Simulation summary

According to r2SCAN meta-GGA, ZnIn4Ga5 (C2) has a plasma frequency of 6.77 eV, a rms Fermi velocity of 9.50 ×10⁵ m/s, a resistivity times mean free path of 11.0 ×10⁻¹⁶ Ω m², a lowest plasma frequency of 6.24 eV, a highest plasma frequency of 7.45 eV and a resistivity times mean free path along best axis of 9.58 ×10⁻¹⁶ Ω m². According to r2SCAN meta-GGA, La2Ni12P5 (P21/m) has a plasma frequency of 1.85 eV, a rms Fermi velocity of 1.59 ×10⁵ m/s, a resistivity times mean free path of 25.4 ×10⁻¹⁶ Ω m², a lowest plasma frequency of 1.43 eV, a highest plasma frequency of 2.29 eV and a resistivity times mean free path along best axis of 17.8 ×10⁻¹⁶ Ω m². At the r²SCAN+rVV10 level, Ir1 Pt2 Te6 (P-31m) shows a plasma frequency of 3.99 eV, a rms Fermi velocity of 9.35 ×10⁵ m/s, a resistivity times mean free path of 30.4 ×10⁻¹⁶ Ω m², a lowest plasma frequency of 3.16 eV, a highest plasma frequency of 4.35 eV and a resistivity times mean free path along best axis of 26.0 ×10⁻¹⁶ Ω m². At the r2SCAN meta-GGA level, Cu1 In8 Sr2 (P4/mmm) shows a plasma frequency of 5.53 eV, a rms Fermi velocity of 8.16 ×10⁵ m/s, a resistivity times mean free path of 14.0 ×10⁻¹⁶ Ω m², a lowest plasma frequency of 4.52 eV, a highest plasma frequency of 5.97 eV and a resistivity times mean free path along best axis of 12.4 ×10⁻¹⁶ Ω m². According to r2SCAN meta-GGA, In5 Mg4 Zn1 (P4/mmm) has a plasma frequency of 8.11 eV, a rms Fermi velocity of 12.4 ×10⁵ m/s, a resistivity times mean free path of 9.81 ×10⁻¹⁶ Ω m², a lowest plasma frequency of 6.80 eV, a highest plasma frequency of 8.69 eV and a resistivity times mean free path along best axis of 8.82 ×10⁻¹⁶ Ω m². At the r2SCAN meta-GGA level, RhPd14Sb (Amm2) shows a plasma frequency of 3.21 eV, a rms Fermi velocity of 2.23 ×10⁵ m/s, a resistivity times mean free path of 13.0 ×10⁻¹⁶ Ω m², a lowest plasma frequency of 2.53 eV, a highest plasma frequency of 3.52 eV and a resistivity times mean free path along best axis of 10.8 ×10⁻¹⁶ Ω m². According to r2SCAN meta-GGA, Ag1 Ni2 Si4 (R-3m) has a plasma frequency of 5.56 eV, a rms Fermi velocity of 8.76 ×10⁵ m/s, a resistivity times mean free path of 14.6 ×10⁻¹⁶ Ω m², a lowest plasma frequency of 3.26 eV, a highest plasma frequency of 6.41 eV and a resistivity times mean free path along best axis of 11.2 ×10⁻¹⁶ Ω m². According to r2SCAN meta-GGA, Ca1 Cu2 Ni1 (R3m) has a plasma frequency of 5.33 eV, a rms Fermi velocity of 6.61 ×10⁵ m/s, a resistivity times mean free path of 12.1 ×10⁻¹⁶ Ω m², a lowest plasma frequency of 3.92 eV, a highest plasma frequency of 5.91 eV and a resistivity times mean free path along best axis of 9.84 ×10⁻¹⁶ Ω m².